Simulation summary

With r2SCAN+rVV10, we obtain for the fluorite-type CoSi$_{2}$ (111)/Li (110) interface a separation between the metal and substrate slabs of 1.63 Å. Calculations on the BaO-terminated cubic perovskite-type BaZrO$_{3}$ (001)/RuAl (110) interface with r2SCAN+rVV10 yield a separation between the metal and substrate slabs of 2.51 Å. Calculations on the TaN (11$\bar{2}$0) (ε-TaN type)/Pd (111) interface with r2SCAN+rVV10 yield a separation between the metal and substrate slabs of 1.94 Å. With r2SCAN+rVV10, we obtain for the β-YF3-type YF$_{3}$ (010)/Pt (111) interface a separation between the metal and substrate slabs of 2.53 Å.